{"formula": "perovskite SrTiO3 with 4 Ca for Sr in 8 formula units", "case": "one quasi-random cell, (001) film at 0% biaxial strain, space group Pm", "xc": "DFT-LDA", "remark": "not checked against measurements; for one orientation of the dopants", "in-plane stress (σxx + σyy)/2 (tensile positive) [GPa]": -0.5}
{"formula": "perovskite SrTiO3 with 4 Sr replaced by Ca in a supercell of 8 formula units", "case": "one quasi-random cell, (001) film clamped to the lattice of SrRuO3, space group Pm", "xc": "DFT (PBEsol)", "remark": "not checked against measurements; for one orientation of the dopants", "in-plane stress (σxx + σyy)/2 (tensile positive) [GPa]": 1.4, "biaxial misfit strain (+ tensile, − compressive) [%]": 0.96}